Relaxed structures from a DFT study of atomic H adsorbed on Si-terminated tetragonal WSi2(112) precovered with 4.8 Cl per nm²

They can include metastable forms and reference structures, such as a clean host or a free molecule. Learned potentials proposed many of the starting structures, and made any amorphous part.

A slab (Cl6HSi60W24), relaxed in rev-vdW-DF2 with the first 48 atoms held:
91
Lattice="12.8777 0 0 -3.2607 9.6582 0 0 0 25" pbc="T T F"
Si 3.079 3.092 6
Si 9.518 3.092 6
Si -0.154 6.311 6
Si 6.285 6.311 6
Si 3.051 9.531 6
Si 9.49 9.531 6
Si 5.51 2.3 6.67
Si 11.949 2.3 6.67
Si 2.276 5.519 6.67
Si 8.715 5.519 6.67
Si -0.957 8.739 6.67
Si 5.482 8.739 6.67
W 1.479 1.485 7.322
W 7.918 1.485 7.322
W 4.685 4.705 7.322
W 11.124 4.705 7.322
W 1.451 7.924 7.322
W 7.89 7.924 7.322
Si 3.887 0.671 7.973
Si 10.326 0.671 7.973
Si 0.654 3.89 7.973
Si 7.093 3.89 7.973
Si 3.86 7.109 7.973
Si 10.299 7.109 7.973
Si 3.085 3.098 8.643
Si 9.524 3.098 8.643
Si -0.148 6.317 8.643
Si 6.29 6.317 8.643
Si 3.057 9.537 8.643
Si 9.496 9.537 8.643
W 5.493 2.283 9.294
W 11.932 2.283 9.294
W 2.26 5.503 9.294
W 8.699 5.503 9.294
W -0.973 8.722 9.294
W 5.465 8.722 9.294
Si 1.462 1.468 9.946
Si 7.901 1.468 9.946
Si 4.668 4.688 9.946
Si 11.107 4.688 9.946
Si 1.435 7.907 9.946
Si 7.874 7.907 9.946
Si 3.893 0.676 10.616
Si 10.332 0.676 10.616
Si 0.66 3.896 10.616
Si 7.099 3.896 10.616
Si 3.866 7.115 10.616
Si 10.304 7.115 10.616
W 3.088 3.079 11.266
W 9.522 3.096 11.257
W -0.15 6.322 11.259
W 6.286 6.318 11.256
W 3.036 9.541 11.268
W 9.501 9.534 11.258
Si 5.5 2.304 11.877
Si 11.949 2.3 11.874
Si 2.276 5.527 11.874
Si 8.713 5.521 11.872
Si -0.957 8.741 11.878
Si 5.486 8.738 11.874
Si 1.448 1.464 12.803
Si 7.899 1.463 12.782
Si 4.665 4.676 12.807
Si 11.093 4.678 12.798
Si 1.433 7.894 12.802
Si 7.863 7.896 12.796
W 10.346 0.691 13.145
W 0.674 3.912 13.141
W 7.122 3.915 13.142
W 3.882 7.134 13.146
W 10.313 7.125 13.136
W 3.909 0.694 13.259
Si 3.053 3.078 13.875
Si 9.487 3.053 13.876
Si -0.179 6.26 13.867
Si 6.248 6.276 13.873
Si 3.057 9.494 13.874
Si 9.451 9.498 13.869
Si 5.681 2.303 14.495
Si 11.996 2.347 14.483
Si 2.401 5.506 14.493
Si 8.765 5.565 14.485
Si -0.926 8.713 14.488
Si 5.537 8.801 14.497
H 3.72 0.481 14.979
Cl 5.633 2.317 16.576
Cl 11.995 2.332 16.568
Cl 2.338 5.52 16.578
Cl 8.744 5.544 16.57
Cl -1.029 8.622 16.568
Cl 5.506 8.762 16.581

A slab (Cl6HSi60W24), relaxed in rev-vdW-DF2 with the first 48 atoms held:
91
Lattice="12.8777 0 0 -3.2607 9.6582 0 0 0 25" pbc="T T F"
Si 3.079 3.092 6
Si 9.518 3.092 6
Si -0.154 6.311 6
Si 6.285 6.311 6
Si 3.051 9.531 6
Si 9.49 9.531 6
Si 5.51 2.3 6.67
Si 11.949 2.3 6.67
Si 2.276 5.519 6.67
Si 8.715 5.519 6.67
Si -0.957 8.739 6.67
Si 5.482 8.739 6.67
W 1.479 1.485 7.322
W 7.918 1.485 7.322
W 4.685 4.705 7.322
W 11.124 4.705 7.322
W 1.451 7.924 7.322
W 7.89 7.924 7.322
Si 3.887 0.671 7.973
Si 10.326 0.671 7.973
Si 0.654 3.89 7.973
Si 7.093 3.89 7.973
Si 3.86 7.109 7.973
Si 10.299 7.109 7.973
Si 3.085 3.098 8.643
Si 9.524 3.098 8.643
Si -0.148 6.317 8.643
Si 6.29 6.317 8.643
Si 3.057 9.537 8.643
Si 9.496 9.537 8.643
W 5.493 2.283 9.294
W 11.932 2.283 9.294
W 2.26 5.503 9.294
W 8.699 5.503 9.294
W -0.973 8.722 9.294
W 5.465 8.722 9.294
Si 1.462 1.468 9.946
Si 7.901 1.468 9.946
Si 4.668 4.688 9.946
Si 11.107 4.688 9.946
Si 1.435 7.907 9.946
Si 7.874 7.907 9.946
Si 3.893 0.676 10.616
Si 10.332 0.676 10.616
Si 0.66 3.896 10.616
Si 7.099 3.896 10.616
Si 3.866 7.115 10.616
Si 10.304 7.115 10.616
W 6.286 6.309 11.25
W 3.08 3.095 11.26
W 9.511 3.099 11.279
W -0.155 6.318 11.264
W 3.056 9.534 11.259
W 9.5 9.527 11.255
Si 5.504 2.287 11.882
Si 11.945 2.313 11.869
Si 2.277 5.518 11.88
Si -0.96 8.731 11.879
Si 5.486 8.742 11.871
Si 8.706 5.505 12.029
Si 11.119 4.717 12.741
Si 1.468 1.46 12.755
Si 7.906 1.458 12.798
Si 4.644 4.684 12.793
Si 1.438 7.903 12.773
Si 7.881 7.885 12.765
W 3.904 0.689 13.14
W 10.351 0.68 13.137
W 0.679 3.897 13.134
W 3.873 7.13 13.134
W 7.065 3.892 13.181
W 10.369 7.176 13.192
Si 6.244 6.295 13.849
Si 9.462 9.502 13.834
Si 9.643 3.005 13.862
Si 3.031 3.064 13.87
Si -0.135 6.254 13.862
Si 3.025 9.487 13.866
Si -0.689 2.194 14.496
Si 5.522 2.318 14.503
Si 2.319 5.56 14.503
Si 5.597 8.707 14.476
Si -0.835 8.784 14.49
Si 8.322 4.543 15.153
Cl 9.539 6.355 15.46
H 2.282 5.493 16.006
Cl 5.328 2.184 16.582
Cl 12.093 2.206 16.584
Cl -0.919 8.748 16.58
Cl 5.579 8.727 16.568
Cl 8.226 4.019 17.137

A slab (Cl6HSi60W24), relaxed in rev-vdW-DF2 with the first 48 atoms held:
91
Lattice="12.8777 0 0 -3.2607 9.6582 0 0 0 25" pbc="T T F"
Si 3.079 3.092 6
Si 9.518 3.092 6
Si -0.154 6.311 6
Si 6.285 6.311 6
Si 3.051 9.531 6
Si 9.49 9.531 6
Si 5.51 2.3 6.67
Si 11.949 2.3 6.67
Si 2.276 5.519 6.67
Si 8.715 5.519 6.67
Si -0.957 8.739 6.67
Si 5.482 8.739 6.67
W 1.479 1.485 7.322
W 7.918 1.485 7.322
W 4.685 4.705 7.322
W 11.124 4.705 7.322
W 1.451 7.924 7.322
W 7.89 7.924 7.322
Si 3.887 0.671 7.973
Si 10.326 0.671 7.973
Si 0.654 3.89 7.973
Si 7.093 3.89 7.973
Si 3.86 7.109 7.973
Si 10.299 7.109 7.973
Si 3.085 3.098 8.643
Si 9.524 3.098 8.643
Si -0.148 6.317 8.643
Si 6.29 6.317 8.643
Si 3.057 9.537 8.643
Si 9.496 9.537 8.643
W 5.493 2.283 9.294
W 11.932 2.283 9.294
W 2.26 5.503 9.294
W 8.699 5.503 9.294
W -0.973 8.722 9.294
W 5.465 8.722 9.294
Si 1.462 1.468 9.946
Si 7.901 1.468 9.946
Si 4.668 4.688 9.946
Si 11.107 4.688 9.946
Si 1.435 7.907 9.946
Si 7.874 7.907 9.946
Si 3.893 0.676 10.616
Si 10.332 0.676 10.616
Si 0.66 3.896 10.616
Si 7.099 3.896 10.616
Si 3.866 7.115 10.616
Si 10.304 7.115 10.616
W 3.082 3.099 11.256
W 9.522 3.102 11.258
W -0.17 6.321 11.268
W 6.295 6.314 11.259
W 3.056 9.534 11.257
W 9.499 9.517 11.267
Si 5.508 2.301 11.872
Si 11.947 2.308 11.874
Si 2.28 5.519 11.874
Si 8.715 5.522 11.879
Si -0.966 8.741 11.877
Si 5.483 8.738 11.874
Si 1.46 1.455 12.806
Si 7.887 1.457 12.798
Si 4.657 4.677 12.795
Si 11.107 4.671 12.805
Si 1.433 7.902 12.781
Si 7.86 7.9 12.805
W 3.917 0.695 13.142
W 10.346 0.692 13.141
W 0.679 3.913 13.146
W 7.108 3.905 13.136
W 3.88 7.13 13.146
W 10.322 7.132 13.259
Si 9.496 3.037 13.867
Si 3.045 3.054 13.873
Si -0.146 6.271 13.873
Si 6.246 6.275 13.87
Si 3.022 9.49 13.877
Si 9.464 9.513 13.874
Si 5.569 2.338 14.486
Si 12.084 2.277 14.492
Si 8.768 5.473 14.488
Si 2.343 5.571 14.498
Si -0.77 8.728 14.495
Si 5.537 8.778 14.484
H 10.136 6.92 14.979
Cl 5.549 2.319 16.571
Cl 12.027 2.294 16.576
Cl 8.666 5.383 16.568
Cl 2.305 5.534 16.582
Cl -0.821 8.742 16.576
Cl 5.534 8.762 16.569

A slab (Cl6HSi60W24), relaxed in rev-vdW-DF2 with the first 48 atoms held:
91
Lattice="12.8777 0 0 -3.2607 9.6582 0 0 0 25" pbc="T T F"
Si 3.079 3.092 6
Si 9.518 3.092 6
Si -0.154 6.311 6
Si 6.285 6.311 6
Si 3.051 9.531 6
Si 9.49 9.531 6
Si 5.51 2.3 6.67
Si 11.949 2.3 6.67
Si 2.276 5.519 6.67
Si 8.715 5.519 6.67
Si -0.957 8.739 6.67
Si 5.482 8.739 6.67
W 1.479 1.485 7.322
W 7.918 1.485 7.322
W 4.685 4.705 7.322
W 11.124 4.705 7.322
W 1.451 7.924 7.322
W 7.89 7.924 7.322
Si 3.887 0.671 7.973
Si 10.326 0.671 7.973
Si 0.654 3.89 7.973
Si 7.093 3.89 7.973
Si 3.86 7.109 7.973
Si 10.299 7.109 7.973
Si 3.085 3.098 8.643
Si 9.524 3.098 8.643
Si -0.148 6.317 8.643
Si 6.29 6.317 8.643
Si 3.057 9.537 8.643
Si 9.496 9.537 8.643
W 5.493 2.283 9.294
W 11.932 2.283 9.294
W 2.26 5.503 9.294
W 8.699 5.503 9.294
W -0.973 8.722 9.294
W 5.465 8.722 9.294
Si 1.462 1.468 9.946
Si 7.901 1.468 9.946
Si 4.668 4.688 9.946
Si 11.107 4.688 9.946
Si 1.435 7.907 9.946
Si 7.874 7.907 9.946
Si 3.893 0.676 10.616
Si 10.332 0.676 10.616
Si 0.66 3.896 10.616
Si 7.099 3.896 10.616
Si 3.866 7.115 10.616
Si 10.304 7.115 10.616
W 3.084 3.102 11.259
W 9.52 3.099 11.256
W -0.144 6.314 11.259
W 6.269 6.321 11.268
W 3.06 9.517 11.267
W 9.495 9.534 11.257
Si 5.509 2.308 11.874
Si 11.947 2.301 11.872
Si 2.278 5.521 11.878
Si 8.719 5.519 11.874
Si -0.956 8.738 11.874
Si 5.472 8.741 11.878
Si 1.449 1.458 12.797
Si 7.899 1.455 12.807
Si 4.666 4.673 12.807
Si 11.097 4.676 12.794
Si 1.42 7.903 12.802
Si 7.872 7.901 12.782
W 3.906 0.692 13.141
W 10.356 0.695 13.142
W 0.669 3.905 13.135
W 7.116 3.914 13.146
W 10.319 7.13 13.146
W 3.882 7.132 13.26
Si 3.054 3.04 13.868
Si 9.484 3.054 13.873
Si -0.194 6.278 13.869
Si 6.293 6.273 13.874
Si 3.023 9.515 13.875
Si 9.46 9.491 13.877
Si 5.641 2.28 14.492
Si 12.01 2.337 14.485
Si 2.301 5.501 14.488
Si 8.786 5.565 14.496
Si 5.668 8.729 14.495
Si -0.907 8.785 14.484
H 3.702 6.92 14.979
Cl 5.588 2.29 16.577
Cl 11.99 2.317 16.57
Cl 2.196 5.41 16.568
Cl 8.754 5.526 16.581
Cl 5.613 8.749 16.576
Cl -0.906 8.764 16.569
